Simulation summary

Q: What does r2SCAN+rVV10 give for the etch step (*O)3SiF + CF2(g) → (*O)2SiF-CF2-*O (CF2 inserting into the Si-O back bond) on amorphous SiO2 with 4.1 OH per nm² (at a site with one Si that starts bonded to F at 1.58, O at 1.60, O at 1.61 and O at 1.63 Å, whose 1.60 Å bond breaks, 1.45 nm² cell) (remark: one patch of a glass that a learned potential made; one site of one small amorphous model; the reference surface relaxed to a lower form; the surface is metastable, as it has a lower form)?
A: The highest occupied orbital energy of the initial slab on the absolute vacuum scale is -8.31 eV, the vacuum-aligned LUMO level of the starting slab is -2.08 eV and the out-of-plane dipole change per cell at the transition state (relative to the surface before reaction, positive outwards) is 0.30 e Å.